HSE06 ΔSCF on r2SCAN+rVV10 geometries gives a surface Hf atom (bonded to 5 O and Cl, and to F of the adsorbate; 2.8 Å below the adsorbate-free surface's top heavy atom) beside reacted HF (split into F (on Hf) and H (on Cl)) on chlorinated (-111) surface of monoclinic HfO$_2$ carrying 2.3 terminal (singly bonded) and 6.9 bridging Cl per nm² (coverage 0.76 per nm²) (remark: its lab check passed, but had no case like this; its calibration, in a metal, may not carry over; other products may be lower; less sure for a transition metal in a compound) a Hf 4f7/2 core-level binding energy (CLBE, from the surface's pre-adsorption vacuum level, aligned to one measured peak) of 23.25 eV.